Calculated properties

Q: What does optB88-vdW//rev-vdW-DF2 give for the surface reaction CH2C(C)C(CH)CH2* + O* ⟶ CH2C(C)C(C)CH2* + OH* on the Ru(10-15) slab (remark: the same calculation in rev-vdW-DF2 missed its lab check)?
A: The activation energy Ea (reference: reactants adsorbed separately) is 1.52 eV.

Task: estimate the HSE06 on r2SCAN geometries result for an H atom (neighbours Ga at 1.69 Å (which has 4 O), In at 2.23 Å (5 O); nearest O at 2.52 and 2.54 Å) at an O vacancy holding one H (charge +1; as H on metal; the missing O was bonded to 2 In, 1 Ga and 1 Zn; nearest metals Ga at 2.0 Å, In at 2.3 Å, Zn at 2.3 Å, In at 2.4 Å and Zn at 3.3 Å) in amorphous InGaZnO4 (remark: such values missed their lab check, which had only other elements; a learned potential made the glass).
Answer: ²H quadrupole coupling C_Q (eQV_zz/h) 0.049 MHz and electric-field-gradient (EFG) asymmetry η 0.38

Task: estimate the PBEsol result for the band of the antisymmetric C-H stretch of CH3 bonded to N (the higher in wavenumber of 2 such; 2 modes per cell) at the reacting site after the step O-H* + SiMe2(NMe2)2 → O-SiMe2(NMe2)* + HNMe2 on α-cristobalite SiO2(101) with 4.9 single silanols per nm² (1.6 nm² cell) (remark: such values missed their lab check in r2SCAN+rVV10; the product may have lower forms).
Answer: intensity-weighted average harmonic wavenumber 3034 cm^-1

Task: estimate the transition-state theory on r2SCAN+rVV10 result for the reaction O-H* + SiMe2(nBu)(NMe2) → O-SiMe2(nBu)* + HNMe2 (SiMe2(nBu)(NMe2) = butyl(dimethylamino)dimethylsilane) on amorphous HfO2 surface with an OH density of 6.7 nm⁻² (1.19 nm² periodic slab, gas held at 10 Pa) (remark: this method missed its lab check on sticking probabilities; one patch of a glass that a learned potential made).
Answer: common logarithm of the rate coefficient for the reverse process (per second) at 250 °C -6.2 and log10 of the reactive sticking probability at 250 °C -6.9